First-principles data

Pd₁₃B₂ (P1̄), Li-on-Pd substitution (Li_Pd) (site 6 of 7), substituted fraction x = 1/26 | r2SCAN | D(E) averaged from about 0.4 eV below to about 0.4 eV above EF: 0.788 states/eV per atom
Sr₂Ga₂Ge (C2/m) | r2SCAN | D(E) averaged from about 0.4 eV below to about 0.4 eV above EF: 0.345 states/eV per atom
Hf₃Te₂ (I4/mmm), S-on-Te substitution (S_Te), 25% S-doped | r2SCAN | D(E) averaged from about 0.4 eV below to about 0.4 eV above EF: 0.420 states/eV per atom
LaPdZn (Pnma) | r2SCAN | D(E) averaged from about 0.4 eV below to about 0.4 eV above EF: 0.631 states/eV per atom | G_VRH: 14.47 GPa | Hill-averaged Young's modulus: 40.86 GPa | Poisson's ratio (Hill): 0.412 | aggregate compressional wave velocity VP: 3.480 km s⁻¹ | polycrystalline shear wave velocity: 1.346 km s⁻¹
Mg₂HfZr₃N₆ (C2/m) | PBEsol | D(E) averaged from about 0.4 eV below to about 0.4 eV above EF: 0.214 states/eV per atom
Sc₃Rh (Pnma), Lu-on-Sc substitution (Lu_Sc) (12-fold site), substituted fraction x = 1/24 | PBEsol | D(E) averaged from about 0.4 eV below to about 0.4 eV above EF: 1.056 states/eV per atom
TiTa₆W₅ (Immm) | PBEsol | D(E) averaged from about 0.4 eV below to about 0.4 eV above EF: 0.885 states/eV per atom | G_VRH: 84.36 GPa | Hill-averaged Young's modulus: 226.8 GPa | Poisson's ratio (Hill): 0.344 | aggregate compressional wave velocity VP: 4.550 km s⁻¹ | polycrystalline shear wave velocity: 2.220 km s⁻¹
Ta₂RuPt (I4/mmm), neutral Pt-on-Ta antisite (Pt_Ta), cell size N_atoms = 32 | PBEsol | D(E) averaged from about 0.4 eV below to about 0.4 eV above EF: 0.690 states/eV per atom
Ta3NbC2N2 (P3m1), neutral N vacancy (next to 4 Ta), 32-atom cell | PBEsol | D(E) averaged from about 0.4 eV below to about 0.4 eV above EF: 0.504 states/eV per atom
Ni₂PO₅ (Fddd), neutral Ni-on-P antisite (Ni_P), cell size N_atoms = 32 | PBEsol | D(E) averaged from about 0.4 eV below to about 0.4 eV above EF: 0.419 states/eV per atom | spin polarization near EF: -1.86 % | total magnetization of the cell: 0.779 μ_B | max. atomic spin moment ms: 1.000 μ_B
Y₆FeSb₂ (P6̄2m), Sn-on-Sb substitution (Sn_Sb), 16.7% Sn-doped | PBEsol | D(E) averaged from about 0.4 eV below to about 0.4 eV above EF: 1.060 states/eV per atom | spin polarization near EF: 4.75 % | total magnetization of the cell: 0.710 μ_B | max. atomic spin moment ms: 1.256 μ_B
Zr6C2N (P-31m) | PBEsol | D(E) averaged from about 0.4 eV below to about 0.4 eV above EF: 0.841 states/eV per atom
Ag₉In₂Ga (P4/mmm), neutral interstitial He (Heᵢ), cell size N_atoms = 24 | PBEsol | D(E) averaged from about 0.4 eV below to about 0.4 eV above EF: 0.289 states/eV per atom
Hf2Si (P-62m) | TM | D(E) averaged from about 0.4 eV below to about 0.4 eV above EF: 0.521 states/eV per atom
ordered Sn₀.₅Ge₀.₅ (P4̄m2), Sb-on-Sn substitution (Sb_Sn) (site 1 of 2), substituted fraction x = 1/16 | LAK | D(E) averaged from about 0.4 eV below to about 0.4 eV above EF: 0.145 states/eV per atom
Hf₂MoN₃ (P6̄m2), neutral vacancy on the N sublattice (V_N) (site 2 of 3), cell size N_atoms = 48 | SG4 | D(E) averaged from about 0.4 eV below to about 0.4 eV above EF: 0.501 states/eV per atom